Simulation summary

Q: What does r2SCAN meta-GGA give for intermetallic ZrNiIn [P-62m, No. 189]?
A: The shear modulus is 70.6 GPa, the Young's modulus is 181 GPa, the Poisson ratio is 0.28, the density is 8.30 g/cm³, the hydrostatic bulk modulus is 136 GPa and the universal anisotropy index is 0.46.

Q: What does r2SCAN+rVV10 give for intermetallic Y2Ru [I4/mmm, No. 139]?
A: The elastic constant (C11) is 173 GPa, the elastic constant (C12) is 20.1 GPa, the elastic constant (C13) is 33.5 GPa, the elastic constant (C33) is 85.4 GPa, the elastic constant (C44) is 21.0 GPa and the elastic constant (C66) is 20.3 GPa.

Task: estimate the r2SCAN+rVV10 result for Sc7NBr12 [R-3, No. 148].
Answer: spin polarisation at Fermi level 79 %

Q: What does r2SCAN meta-GGA give for intermetallic BaLaAg2 [P21/m, No. 11]?
A: The electrons per atom (filled shells, Ba 5p) is 6.0, the band centre from the Fermi level (filled shells, Ba 5p) is -14.17 eV, the electrons per atom (filled shells, La 5d) is 2.4, the band centre from the Fermi level (filled shells, La 5d) is -1.44 eV, the electrons per atom (filled shells, La 4f) is 0.1 and the band centre from the Fermi level (filled shells, La 4f) is -1.74 eV.